Crystal & Symmetry & Functional & Remark & Result \\
\hline
Fd$\bar{3}$m Si(100) with a Pm$\bar{3}$m BaZrO$_{3}$(100) overlayer & - & r2SCAN+rVV10 & - & minimum distance across the interface d$_{min}$ 1.70 Å; interface dipole potential step ΔV -1.87 eV \\
F-43m CdSe(110) on Imma MgB7(001), fit 2 & - & r2SCAN+rVV10 with HSE06 band edges & - & valence band offset E$_{v}$(CdSe) − E$_{v}$(MgB$_{7}$) 0.229 eV; conduction band offset E$_{c}$(CdSe) − E$_{c}$(MgB$_{7}$) -0.534 eV \\
Fm$\bar{3}$m Pd(111) with a Fm$\bar{3}$m Cu(111) overlayer, lattice match 2 & - & r2SCAN+rVV10 & - & interfacial work of separation 3.80 J/m²; minimum distance across the interface d$_{min}$ 2.42 Å; work function of Cu minus that of Pd -0.251 eV \\
P6$_{3}$mc AlN(10$\bar{1}$0) with a Pm$\bar{3}$m TbHg(111) overlayer, lattice match 2 & - & r2SCAN+rVV10 & - & minimum distance across the interface d$_{min}$ 2.32 Å; interface dipole potential step ΔV 0.276 eV \\
2D heterostructure ZrS$_{2}$/PtSeTe & - & r2SCAN+rVV10 with HSE06 band edges & unreliable, as it has next to no gap & conduction band offset E$_{c}$(ZrS$_{2}$) − E$_{c}$(PtSeTe) -1.02 eV \\
Fd$\bar{3}$m C(111) with a Fm$\bar{3}$m CoSi$_{2}$(111) overlayer, lattice match 2 & - & r2SCAN+rVV10 & - & minimum distance across the interface d$_{min}$ 1.93 Å \\
CoReV$_{2}$ & P4/mmm, tetragonal & DFT-r2SCAN & - & shear modulus 127 GPa; tensile modulus 325 GPa \\
P-6m2 MoP(10-10) on P42/mnm SnO2(110), fit 3 & - & r2SCAN+rVV10 & - & minimum distance across the interface d$_{min}$ 1.67 Å; interface dipole potential step ΔV -0.557 eV \\
BL RhTe$_{2}$ & - & r2SCAN+rVV10 & - & normal stiffness per unit area 124 GPa/nm; interlayer sliding stiffness 40.6 GPa/nm; vertical gap between the layers' outermost atomic centres 2.70 Å \\
Ir(001)/LiNbO$_{3}$(11$\bar{2}$0) interface & - & r2SCAN+rVV10 & this method failed a lab check: a work of adhesion's change between two substrates & interfacial work of separation 1.62 J/m²; work of adhesion (limited to the metal's work of cohesion) 1.62 J/m²; Young–Dupré contact angle 123 deg \\
LaSi$_{2}$/BP(001) interface & - & r2SCAN with HSE06 band edges & this method failed a lab check: a barrier's change between two contacts on one III–V crystal; this method failed a lab check: a barrier's change between two nitrides or other such compounds on Si or Ge & E$_{c}$ − E$_{F}$ at the interface 0.845 eV; E$_{F}$ − E$_{v}$ at the interface 1.10 eV \\
Mg3Ir on amorphous HfO2 & - & DFT-r2SCAN & a learned potential made the glass & vacuum work function of the separated metal slab 3.34 eV \\